First-principles data

| Formula | Case | Method | IP [eV] |
|---|---|---|---|
| SnPt2S3Se3 | neutral vacant Se site (site 3 of 3) in a sheet, supercell of 27 atoms | r2SCAN meta-GGA | 5.51 |